DFT results

At the r2SCAN+U+rVV10 level, monoclinic CuCrF$_{7}$ (No. 12) shows a net magnetization of 0.0 μB per atom.
At the r²SCAN level, cubic Ba$_{2}$SrWO$_{6}$ (No. 225) shows a net magnetization of 0.0 μB per atom.
According to r²SCAN, cubic Zr$_{2}$FeZn (No. 225) has a net magnetization of 0.1 μB per atom.
According to r2SCAN+rVV10, CuAlSn2O6 (P1) has a net magnetization of 0.0 μB per atom.
According to r²SCAN, rhombohedral K$_{2}$CaSc$_{2}$Te$_{5}$ (No. 160) has a net magnetization of 0.0 μB per atom.
At the r2SCAN+rVV10 level, orthorhombic Cr$_{2}$InAs$_{3}$ (No. 36) shows a net magnetization of 0.0 μB per atom.
At the r²SCAN level, cubic MoMn (No. 221) shows a net magnetization of 0.7 μB per atom.
At the r²SCAN level, orthorhombic Cd$_{3}$Be$_{2}$O$_{5}$ (No. 29) shows a net magnetization of 0.0 μB per atom.
According to r²SCAN, rhombohedral InGe$_{3}$N$_{3}$ (No. 148) has a net magnetization of 0.0 μB per atom.
At the r2SCAN+rVV10 level, orthorhombic La$_{2}$WO$_{6}$ (No. 61) shows a net magnetization of 0.0 μB per atom.
According to r²SCAN, rhombohedral SrGa$_{2}$As$_{2}$O$_{7}$ (No. 155) has a net magnetization of 0.0 μB per atom.
At the r2SCAN+rVV10 level, CdGaAsO (P-3) shows a net magnetization of 0.0 μB per atom.
According to r2SCAN+rVV10, rhombohedral Y$_{8}$C$_{3}$N (No. 166) has a net magnetization of 0.1 μB per atom.
According to HSE06+D3, monoclinic Cu$_{2}$CdGeTe$_{3}$Se (No. 8) has a net magnetization of 0.0 μB per atom.
According to r²SCAN, hexagonal CrIr$_{2}$Ag (No. 194) has a net magnetization of 0.0 μB per atom.
According to r2SCAN+rVV10, Ni2Cu3Bi3 (C2/m) has a net magnetization of 0.0 μB per atom.
At the r²SCAN level, InGe3N5 (Pna21) shows a net magnetization of 0.0 μB per atom.
According to r²SCAN, hexagonal YCu$_{3}$O$_{6}$ (No. 191) has a net magnetization of 0.0 μB per atom.
According to HSE06, monoclinic Na$_{3}$Si$_{3}$N$_{5}$ (No. 8) has a net magnetization of 0.0 μB per atom.
According to r2SCAN+U, tetragonal NiPdF$_{4}$ (No. 88) has a net magnetization of 0.0 μB per atom.
According to r2SCAN+U, inverse spinel nickel gallate (No. 74) has a net magnetization of 0.0 μB per atom.
According to r²SCAN, tetragonal Ni$_{2}$Au (No. 129) (remark: the magnetic order is undecided) has a net magnetization of 0.0 μB per atom.
According to r²SCAN, Hf2Mn2AlC3 (P63/mmc) has a net magnetization of 0.0 μB per atom.
At the PBEsol level, hexagonal NiPd$_{3}$ (No. 194) shows a net magnetization of 0.5 μB per atom.